We ran r2SCAN on LaNi2Al9 (space group No. 141) and found that its ΔE_f is -0.41 eV/atom.